1. a 4-layer stack of WSe2 in AbA BaB AbA BaB stacking, sites lettered from the bottom, anions in capitals: r²SCAN+rVV10 lattice constant a (taken from the isolated layer and kept fixed) 3.303 Å
2. parallel-aligned WS$_2$ bilayer undergoing in-plane interlayer translation from AbA BcB to AbA CaC registry, in-plane lattice strained +2% along both axes, site letters run upward, cations lowercase and anions uppercase: optB86b-vdW (remark: not checked against measurements) in-plane lattice parameter a constrained to the monolayer value with the stated strain applied 3.232 Å, change in the electrostatic potential step (top vacuum minus bottom vacuum) 128.4 mV, out-of-plane 2D switchable polarisation (magnitude of ΔP$_z$/2) 0.568 pC/m, monolayer C$_{11}$^2D 130.5 N/m, monolayer C$_{12}$^2D 27.7 N/m
3. 8-layer MoS$_2$ nanosheet with atomic planes ordered AbA BcB CaC AbA BcB CaC AbA BcB from bottom to top, atomic planes listed from the bottom, A/B/C for anions and a/b/c for cations: LDA (remark: not checked against measurements) lattice constant a (taken from the isolated layer and kept fixed) 3.120 Å, electrostatic potential difference (vacuum above minus vacuum below) -582.8 mV, vertical electric polarisation P_2D (upwards taken as positive) -5.160 pC/m